Calculated properties

Task: estimate the DFT (LDA) result for In2GaAlO6 (R3).
Answer: calculated energy gap 2.10 eV

Q: What does DFT (PBEsol) give for TcN (P6₃/mmc)?
A: The calculated energy gap is 0.00 eV.

Task: estimate the DFT (PBE) result for trigonal LiNbO₃ (uniaxially strained by +0.8% along [0001]).
Answer: calculated energy gap 3.51 eV
In the lab, unstrained LiNbO3 (R3c) shows an optical gap of 3.78 eV (single crystal, indirect, non-reduced crystal, optical absorption).

Task: estimate the DFT (r2SCAN) result for Ta2VC3 (P-3m1).
Answer: calculated energy gap 0.00 eV